DFT results

outward diffusion of H at the Sc-terminated ScSi(010) surface, axes c < a < b, 1.7 H atoms/nm², from its most stable site 2.15 to 4.3 Å deep to that up to 2.15 Å deep, no tunneling; BEEF-vdW + harmonic transition-state theory on rescaled rev-vdW-DF2 geometries and vibrations (remark: not checked against measurements; run without spin, though it may be magnetic); log10 of the rate constant in s⁻¹ (200 °C): 3.1; log10 of the rate constant in s⁻¹ (300 °C): 4.8; log10 of the rate constant in s⁻¹ (400 °C): 6.0
monoclinic ordered Ga<sub>0.125</sub>Al<sub>0.875</sub>N (space group Cm), sodium interstitial (Na<sub>i</sub>), ordered alloy; r2SCAN; Bader charge of the Na atom (defect charge +1): 0.76 e